Simulation summary

DFT (LDA) gives Ga₅C₃N in P6₃mc (remark: doubtful: it includes the strain energy of another functional's geometry) a ΔHf of 0.30 eV atom⁻¹.